Simulation summary

RhCu in Pm-3m
functional: DFT (PBEsol)
formation enthalpy: 0.2 eV per atom

KCu3S2 in P-3m1
functional: DFT (LDA)
remark: doubtful: it relaxed to a cell whose proportions differ from the given one's by over 8%
formation enthalpy: -0.5 eV per atom